compound	space group	system	theory	remark	result
NaRbTe	P-62m	-	DFT-HSE06	-	computed smallest direct gap 1.668 eV
In3N6Sc2Y	P3m1	-	DFT-PBEsol	-	volume 12.4 Å³/atom
Cd2CuGaSe4	I-4	ε_biax = -1.2% in the (110) plane	DFT-HSE06	-	volume 25.0 Å³/atom
spinel magnesium indate	Fd-3m	-	r2SCAN+rVV10	-	volume 12.7 Å³/atom
C6NbTi5	P-3m1	-	GFN1-xTB (tight binding)	-	lowest optical phonon at the zone centre (negative if imaginary) 96.56 cm⁻¹
CsRbS	P6_3/mmc	-	PET-OMAD-S (machine-learned potential)	without LO-TO splitting	highest zone-center phonon 177 cm-1
KLi2RbSe2	P4mm	ε_biax = +3% in the (110) plane	DFT-r2SCAN	-	static dielectric constant 8.9
Ag2Al2Se3Te	Pm	-	HSEsol	-	computed band gap 0.68 eV
tetragonal germanium monoarsenide	-	-	DFT-r2SCAN	-	resistivity at 300 K 8.9 μΩ cm
sodium tin tribromide	Cmc2_1	ε_biax = +1.5% in the (010) plane	r2SCAN+rVV10	without LO-TO splitting	highest zone-center phonon 187 cm-1
aluminum orthoniobate	Pnc2	+2.4% axial strain in the [100] direction	DFT-HSE06	-	computed smallest direct gap 4.915 eV; energy relative to the unstrained cell 5.983 meV/atom; uniaxial stress, positive in tension 7.996 GPa
GaInO7Zn4	P6_3/mmc	ε_biax = -1.2% in the (11-20) plane	DFT-PBEsol	-	energy relative to the unstrained cell 2.295 meV/atom; mean in-plane stress, positive in tension -2.572 GPa